Computed values

Formula & System & Functional & Remark & Result \\
\hline
interstitial O near the interface of orthorhombic Hf0.5Zr0.5O2(100) on amorphous SiO2 & 0.4 Å into the orthorhombic Hf0.5Zr0.5O2 from interface 1, bonded to 1 Hf + 2 O at charge +2, bonded to 1 Hf + 1 Si + 1 Zr at charge -2 & hybrid DFT (HSE06) & one site in one model; its depth differs with its charge; this method missed its lab check & a$_{iso}$ (17O, atom with the most spin, q = +1) -48.9 MHz \\
V_Si + 2H complex near the amorphous SiO$_{2}$/amorphous InGaZnO$_{4}$ interface & at a depth of 1.8 Å in amorphous SiO$_{2}$ from interface 1 & hybrid DFT (HSE06) & one site in one model; this method missed its lab check & a$_{iso}$ (17O, atom with the most spin, q = +2) -41.0 MHz \\
O interstitial near the amorphous Al$_{2}$O$_{3}$/amorphous In$_{3}$GaZn$_{2}$O$_{8}$ interface & d = 3.4 Å from interface 2 (a-In$_{3}$GaZn$_{2}$O$_{8}$ side), In_1O_1Zn_1 neighbour shell at q = 0, In_1Zn_2 at q = -2 & hybrid DFT (HSE06) & one site in one model; this method missed its lab check & a$_{iso}$ (17O, atom with the most spin, q = -1) -57.1 MHz \\